Relaxed structures from a DFT study of the hcp Ru(0001) / 4 atomic planes of hcp Ti(0001) / CsCl-type RuAl(110) junction

They can include metastable forms and reference structures, such as a clean host or a free molecule. Learned potentials proposed many of the starting structures, and made any amorphous part.

One of the parted halves (60 Ru and 40 Ti atoms), relaxed in r2SCAN with the first 24 atoms held:
100
Lattice="5.274 0 0 0 14.3435 0 0 0 42" pbc="T T F"
Ru 0 1.585 6.5
Ru 2.637 1.585 6.5
Ru 1.318 3.976 6.5
Ru 3.955 3.976 6.5
Ru 0 6.366 6.5
Ru 2.637 6.366 6.5
Ru 1.318 8.757 6.5
Ru 3.955 8.757 6.5
Ru 0 11.148 6.5
Ru 2.637 11.148 6.5
Ru 1.318 13.538 6.5
Ru 3.955 13.538 6.5
Ru 0 0.008 8.634
Ru 2.637 0.008 8.634
Ru 1.318 2.399 8.634
Ru 3.955 2.399 8.634
Ru 0 4.79 8.634
Ru 2.637 4.79 8.634
Ru 1.318 7.18 8.634
Ru 3.955 7.18 8.634
Ru 0 9.571 8.634
Ru 2.637 9.571 8.634
Ru 1.318 11.961 8.634
Ru 3.955 11.961 8.634
Ru 2.634 1.582 10.765
Ru 5.271 1.587 10.76
Ru 1.318 3.976 10.761
Ru 3.951 3.977 10.77
Ru 2.637 6.371 10.771
Ru 5.27 6.365 10.764
Ru 1.316 8.758 10.771
Ru 3.951 8.761 10.766
Ru 2.631 11.147 10.764
Ru 5.271 11.148 10.775
Ru 1.311 13.539 10.77
Ru 3.954 13.535 10.765
Ru 5.27 0.025 12.89
Ru 1.31 2.399 12.875
Ru 3.949 2.394 12.868
Ru 0.014 4.781 12.873
Ru 2.637 4.806 12.872
Ru 1.306 7.173 12.872
Ru 3.958 7.193 12.892
Ru 0.001 9.565 12.874
Ru 2.642 9.572 12.895
Ru 1.312 11.973 12.882
Ru 3.932 11.958 12.884
Ru 2.645 14.34 12.867
Ru 2.586 1.516 15.043
Ru 1.415 3.936 15.045
Ru 3.99 3.955 15.021
Ru 2.549 11.113 15.046
Ru 5.224 11.134 15.025
Ru 1.35 13.581 15.049
Ru 5.228 1.627 15.051
Ru 5.207 6.271 15.053
Ru 2.598 6.409 15.053
Ru 1.367 8.682 15.052
Ru 4.003 8.791 15.079
Ru 4.038 13.454 15.073
Ti 0.618 0.985 17.237
Ti 3.228 2.5 17.152
Ti 0.463 3.944 17.202
Ti 3.194 5.338 17.153
Ti 0.646 6.875 17.223
Ti 0.636 9.699 17.169
Ti 0.662 12.478 17.17
Ti 3.169 14 17.214
Ti 3.208 8.195 17.257
Ti 3.388 11.094 17.277
Ti 2.259 1.069 19.508
Ti 4.847 2.481 19.481
Ti 2.239 3.924 19.473
Ti 4.836 5.377 19.478
Ti 2.256 6.771 19.515
Ti 4.899 8.274 19.503
Ti 2.213 9.643 19.499
Ti 4.955 11.091 19.53
Ti 2.221 12.554 19.494
Ti 4.879 13.919 19.492
Ti 0.63 1.029 21.849
Ti 0.7 3.924 21.849
Ti 3.269 11.096 21.85
Ti 3.264 2.515 21.861
Ti 3.267 5.331 21.87
Ti 0.633 6.816 21.852
Ti 3.329 8.221 21.893
Ti 0.652 9.648 21.905
Ti 0.656 12.543 21.899
Ti 3.332 13.965 21.885
Ti 2.284 1.057 23.988
Ti 4.936 2.493 23.968
Ti 4.94 5.352 23.975
Ti 2.283 6.79 23.997
Ti 2.322 9.661 24.015
Ti 4.908 11.099 24.012
Ti 2.321 12.53 24.015
Ti 2.295 3.918 24.058
Ti 4.953 8.212 24.065
Ti 4.953 13.974 24.061

One of the parted halves (60 Ru and 40 Ti atoms, net moment 11.3 μB), relaxed in r2SCAN with the first 24 atoms held:
100
Lattice="5.274 0 0 0 14.3435 0 0 0 42" pbc="T T F"
Ru 0 1.585 6.5
Ru 2.637 1.585 6.5
Ru 1.318 3.976 6.5
Ru 3.955 3.976 6.5
Ru 0 6.366 6.5
Ru 2.637 6.366 6.5
Ru 1.318 8.757 6.5
Ru 3.955 8.757 6.5
Ru 0 11.148 6.5
Ru 2.637 11.148 6.5
Ru 1.318 13.538 6.5
Ru 3.955 13.538 6.5
Ru 0 0.008 8.634
Ru 2.637 0.008 8.634
Ru 1.318 2.399 8.634
Ru 3.955 2.399 8.634
Ru 0 4.79 8.634
Ru 2.637 4.79 8.634
Ru 1.318 7.18 8.634
Ru 3.955 7.18 8.634
Ru 0 9.571 8.634
Ru 2.637 9.571 8.634
Ru 1.318 11.961 8.634
Ru 3.955 11.961 8.634
Ru 2.634 1.582 10.767
Ru 5.269 1.586 10.76
Ru 1.318 3.975 10.761
Ru 3.95 3.976 10.77
Ru 2.636 6.371 10.768
Ru 5.269 6.365 10.763
Ru 1.316 8.758 10.771
Ru 3.952 8.76 10.765
Ru 2.631 11.147 10.765
Ru 5.271 11.149 10.776
Ru 1.31 13.539 10.77
Ru 3.953 13.535 10.766
Ru 5.269 0.023 12.894
Ru 1.306 2.397 12.875
Ru 3.948 2.395 12.87
Ru 0.012 4.78 12.871
Ru 2.635 4.808 12.874
Ru 1.308 7.173 12.869
Ru 3.957 7.191 12.888
Ru 2.644 9.569 12.891
Ru 5.273 9.568 12.875
Ru 1.312 11.975 12.884
Ru 3.932 11.958 12.883
Ru 2.642 14.34 12.869
Ru 2.583 1.524 15.04
Ru 5.22 1.619 15.048
Ru 1.415 3.929 15.044
Ru 3.987 3.966 15.022
Ru 5.211 6.269 15.049
Ru 1.362 8.689 15.045
Ru 2.543 11.101 15.043
Ru 5.225 11.145 15.025
Ru 2.598 6.416 15.055
Ru 4.011 8.779 15.076
Ru 4.029 13.449 15.074
Ru 1.349 13.585 15.057
Ti 3.233 2.564 17.149
Ti 0.459 4.023 17.199
Ti 3.183 5.403 17.161
Ti 0.621 6.95 17.206
Ti 0.627 9.772 17.161
Ti 0.663 12.556 17.191
Ti 3.196 14.083 17.216
Ti 0.643 1.065 17.251
Ti 3.181 8.285 17.259
Ti 3.387 11.191 17.267
Ti 2.264 1.144 19.512
Ti 4.842 2.56 19.478
Ti 2.231 3.992 19.471
Ti 4.837 5.458 19.476
Ti 2.236 6.847 19.507
Ti 4.899 8.345 19.497
Ti 2.208 9.737 19.494
Ti 4.938 11.166 19.526
Ti 2.233 12.629 19.499
Ti 4.879 14.003 19.498
Ti 0.622 1.124 21.875
Ti 3.255 2.578 21.879
Ti 0.654 4.003 21.855
Ti 3.257 5.422 21.876
Ti 0.621 6.877 21.871
Ti 3.284 8.299 21.888
Ti 0.633 9.734 21.91
Ti 3.267 11.173 21.884
Ti 0.637 12.61 21.909
Ti 3.286 14.043 21.898
Ti 4.894 2.574 24.045
Ti 4.892 5.429 24.047
Ti 2.254 1.134 24.064
Ti 2.249 4.001 24.074
Ti 2.251 6.868 24.059
Ti 4.9 8.292 24.084
Ti 2.275 9.736 24.073
Ti 4.896 11.175 24.081
Ti 2.274 12.604 24.077
Ti 4.906 14.051 24.089

One of the parted halves (30 Al and 30 Ru atoms), relaxed in r2SCAN with the first 24 atoms held:
60
Lattice="5.274 0 0 0 14.3435 0 0 0 42" pbc="T T F"
Al 0.009 0.57 32.749
Ru 2.646 0.57 32.749
Al 1.767 2.96 32.749
Ru 4.404 2.96 32.749
Ru 0.888 5.351 32.749
Al 3.525 5.351 32.749
Al 0.009 7.741 32.749
Ru 2.646 7.741 32.749
Al 1.767 10.132 32.749
Ru 4.404 10.132 32.749
Ru 0.888 12.522 32.749
Al 3.525 12.522 32.749
Ru 0.888 1.765 34.858
Al 3.525 1.765 34.858
Al 0.009 4.155 34.858
Ru 2.646 4.155 34.858
Al 1.767 6.546 34.858
Ru 4.404 6.546 34.858
Ru 0.888 8.937 34.858
Al 3.525 8.937 34.858
Al 0.009 11.327 34.858
Ru 2.646 11.327 34.858
Al 1.767 13.718 34.858
Ru 4.404 13.718 34.858
Ru 0.882 1.767 26.455
Al 3.519 1.769 26.471
Al 0.006 4.158 26.47
Ru 2.643 4.16 26.454
Ru 4.4 6.549 26.455
Al 1.762 6.55 26.471
Ru 0.883 8.941 26.455
Al 3.52 8.94 26.471
Al 0.003 11.332 26.47
Ru 2.64 11.33 26.455
Al 1.765 13.721 26.471
Ru 4.401 13.723 26.454
Al 0.006 0.572 28.546
Al 1.764 2.963 28.546
Al 3.521 5.353 28.547
Al 0.006 7.744 28.547
Al 1.764 10.135 28.547
Al 3.522 12.525 28.546
Ru 2.643 0.573 28.56
Ru 4.401 2.963 28.56
Ru 0.884 5.354 28.559
Ru 2.643 7.744 28.56
Ru 4.401 10.134 28.559
Ru 0.885 12.525 28.56
Ru 0.887 1.766 30.65
Ru 2.645 4.157 30.65
Ru 2.645 11.328 30.65
Ru 4.403 13.719 30.65
Al 3.524 1.766 30.655
Al 0.008 4.157 30.655
Al 1.766 6.547 30.655
Ru 4.402 6.547 30.65
Ru 0.887 8.938 30.65
Al 3.524 8.938 30.655
Al 0.008 11.328 30.655
Al 1.766 13.719 30.655

One of the parted halves (30 Al and 30 Ru atoms, net moment 6.1 μB), relaxed in r2SCAN with the first 24 atoms held:
60
Lattice="5.274 0 0 0 14.3435 0 0 0 42" pbc="T T F"
Al 0.009 0.57 32.749
Ru 2.646 0.57 32.749
Al 1.767 2.96 32.749
Ru 4.404 2.96 32.749
Ru 0.888 5.351 32.749
Al 3.525 5.351 32.749
Al 0.009 7.741 32.749
Ru 2.646 7.741 32.749
Al 1.767 10.132 32.749
Ru 4.404 10.132 32.749
Ru 0.888 12.522 32.749
Al 3.525 12.522 32.749
Ru 0.888 1.765 34.858
Al 3.525 1.765 34.858
Al 0.009 4.155 34.858
Ru 2.646 4.155 34.858
Al 1.767 6.546 34.858
Ru 4.404 6.546 34.858
Ru 0.888 8.937 34.858
Al 3.525 8.937 34.858
Al 0.009 11.327 34.858
Ru 2.646 11.327 34.858
Al 1.767 13.718 34.858
Ru 4.404 13.718 34.858
Ru 0.882 1.766 26.453
Al 3.518 1.769 26.465
Al 0.008 4.158 26.464
Ru 2.644 4.161 26.452
Ru 4.401 6.549 26.453
Al 1.763 6.55 26.464
Ru 0.882 8.94 26.452
Al 3.52 8.939 26.464
Al 0.003 11.332 26.463
Ru 2.64 11.329 26.452
Al 1.765 13.72 26.464
Ru 4.401 13.723 26.452
Al 1.765 2.963 28.55
Al 0.006 0.572 28.551
Ru 2.643 0.572 28.553
Ru 4.401 2.962 28.553
Ru 0.886 5.354 28.552
Al 3.523 5.353 28.552
Al 0.007 7.744 28.552
Ru 2.644 7.744 28.552
Al 1.764 10.134 28.551
Ru 4.401 10.134 28.552
Ru 0.885 12.524 28.552
Al 3.522 12.525 28.55
Ru 0.887 1.766 30.65
Al 3.524 1.766 30.651
Al 0.008 4.156 30.651
Ru 2.645 4.156 30.65
Al 1.766 6.547 30.651
Ru 4.403 6.547 30.651
Ru 0.887 8.938 30.651
Al 3.524 8.938 30.651
Al 0.008 11.328 30.651
Ru 2.645 11.328 30.65
Al 1.766 13.719 30.651
Ru 4.403 13.719 30.65
